La2IrO6 (P212121, No. 19) / r2SCAN meta-GGA / largest atomic moment: 1.10 μB / magnetisation: 0.00 T / lead of parallel spins over the best other order: -17 meV per magnetic atom
CaCuF4 (I4/mcm) / the RPA on the spins' coupling (on r²SCAN+U's orbitals) (remark: too small to rank the orders) / lead of parallel spins by the RPA: 1 meV per magnetic atom
CsCoF6 (R-3m, No. 166), (1 1 -1) facet / r2SCAN meta-GGA / surface energy: 0.07 J/m2
Zr2CuGe4 (Cmcm, No. 63), (1 7 1) facet / r2SCAN meta-GGA / work function: 4.40 eV
Y3VO6 (Cmc21, No. 36) / HSE06 hybrid DFT / Young's modulus in HSE06: 167 GPa / shear modulus: 64.1 GPa / bulk modulus in HSE06: 143 GPa
LaMg3Ni (P21/m, No. 11) / r²SCAN+DMFT at 600 K with a fixed double counting, paramagnetic / paramagnet's gap by DMFT: 0.0 eV / mass enhancement by DMFT: 1.05 / electronic heat capacity coefficient γ by DMFT, per formula unit: 6.1 mJ/(mol K²) / largest instantaneous local moment along one axis by DMFT: 0.92 μB / paramagnet's largest lasting local moment along one axis by DMFT: 0.02 μB
K2Ta3Cl9 (C2/m, No. 12) / GW (G0W0@HSE06) / computed band gap: 3.04 eV
Fe3Sn (Pm-3m) / r2SCAN meta-GGA / formation energy: 0.09 eV/atom